{"formula": "low-cristobalite SiO2 (101) facet terminated by single silanols at 4.9/nm²", "case": "surface O atom (bonded to H and Si, and to Ge of the adsorbate; donating an H bond to O; level with the adsorbate-free surface's top heavy atom) beside intact adsorbed GeF4, coverage 0.61 per nm²", "xc": "PBEsol ΔSCF on r2SCAN+rVV10 geometries", "remark": "its lab check passed, but had no case like this; at best metastable, as a reacted form is lower", "O 1s XPS binding energy referred to the vacuum level of the surface before adsorption and calibrated to a single measured peak [eV]": 539.48, "XPS chemical shift of O 1s from the substrate component [eV]": 1.54}